Computed values

formula  system  theory  remark  result
amorphous indium gallium oxide with an atomic In:Ga ratio of 1:2  O atom (of a hydroxyl; neighbours Ga at 2.08 Å (which has 5 O), Ga at 2.13 Å (5 O), In at 2.20 Å (6 O); H at 1.000 Å; 1.0 Å from the defect) at interstitial H (charge +1; as a hydroxyl; nearest metals In at 2.5 Å, In at 2.5 Å, In at 2.7 Å, Ga at 2.7 Å and Ga at 2.7 Å)  HSE06 ΔSCF on r2SCAN geometries  a learned potential made the glass; without the cell's charged background, about 0.2 eV higher per unit of positive charge  ΔBE(O 1s) relative to the O mean in the defect-free film 0.99 eV
decomposition of Al(CH₃)₃* to Al(CH₃)₂* + CH₃* on CH₃-covered Al/Sc-terminated Al₃Sc(111) at 8.6 CH₃/nm²  1.16 nm² of surface per periodic cell  harmonic transition-state theory on r2SCAN+rVV10//rev-vdW-DF2  the same calculation in rev-vdW-DF2 missed its lab check on clean surfaces' barriers; the barrier may be too high, as the path starts above the reactants' lowest state  log10 k_fwd (s⁻¹) at 200 °C -10.0; log10 k_fwd (s⁻¹) at 300 °C -6.3; log10 k_fwd (s⁻¹) at 400 °C -3.8; log10(k_rev/s⁻¹) at 300 °C, per site at unit coverages 4.6; log10 of the reactive sticking coefficient at 300 °C, neglecting site blocking by the layer -18.1